Calculated properties

## xenotime O4PY (I4_1/amd)
r2SCAN results
Debye-averaged speed of sound: 4.26 km/s
fastest elastic wave speed in any crystal direction: 9.40 km/s
min. single-crystal sound speed (all directions): 2.03 km/s
polycrystalline specific acoustic impedance ρv_L: 31.7 MRayl
minimum lattice thermal conductivity at 300 K (Cahill model): 1.28 W/(m·K)

## TaRhSn intermetallic (F-43m)
r2SCAN results
Debye-averaged speed of sound: 2.89 km/s
fastest elastic wave speed in any crystal direction: 5.03 km/s
min. single-crystal sound speed (all directions): 2.45 km/s
polycrystalline specific acoustic impedance ρv_L: 56.9 MRayl
minimum lattice thermal conductivity at 300 K (Cahill model): 0.72 W/(m·K)

## AsBePSi (Cc)
r2SCAN results
Debye-averaged speed of sound: 5.03 km/s
fastest elastic wave speed in any crystal direction: 7.84 km/s
min. single-crystal sound speed (all directions): 3.97 km/s
polycrystalline specific acoustic impedance ρv_L: 24.9 MRayl
minimum lattice thermal conductivity at 300 K (Cahill model): 1.11 W/(m·K)

## ordered KW1.5Mo1.5Se3 (P-6)
r2SCAN results
Debye-averaged speed of sound: 1.64 km/s
fastest elastic wave speed in any crystal direction: 5.97 km/s
min. single-crystal sound speed (all directions): 1.18 km/s
polycrystalline specific acoustic impedance ρv_L: 21.1 MRayl
minimum lattice thermal conductivity at 300 K (Cahill model): 0.43 W/(m·K)

## half-Heusler TiPtGe (F-43m)
r2SCAN results
Debye-averaged speed of sound: 2.89 km/s
fastest elastic wave speed in any crystal direction: 5.36 km/s
min. single-crystal sound speed (all directions): 2.12 km/s
polycrystalline specific acoustic impedance ρv_L: 50.6 MRayl
minimum lattice thermal conductivity at 300 K (Cahill model): 0.77 W/(m·K)

## lead tin molybdenum sulfide PbSnMo2S6 (Pc)
r2SCAN+rVV10 results
Debye-averaged speed of sound: 1.72 km/s
fastest elastic wave speed in any crystal direction: 5.41 km/s
min. single-crystal sound speed (all directions): 0.52 km/s
polycrystalline specific acoustic impedance ρv_L: 19.8 MRayl
minimum lattice thermal conductivity at 300 K (Cahill model): 0.51 W/(m·K)

## NpNi (Fd-3m)
r2SCAN results
Debye-averaged speed of sound: 2.89 km/s
fastest elastic wave speed in any crystal direction: 4.25 km/s
min. single-crystal sound speed (all directions): 2.57 km/s
polycrystalline specific acoustic impedance ρv_L: 69.3 MRayl
minimum lattice thermal conductivity at 300 K (Cahill model): 0.80 W/(m·K)

## Y3Zr7Si8 (P1)
r2SCAN results
remark: metallic, and in good metals electrons carry most of the heat
Debye-averaged speed of sound: 4.23 km/s
fastest elastic wave speed in any crystal direction: 6.86 km/s
min. single-crystal sound speed (all directions): 3.35 km/s
polycrystalline specific acoustic impedance ρv_L: 34.3 MRayl
minimum lattice thermal conductivity at 300 K (Cahill model): 0.93 W/(m·K)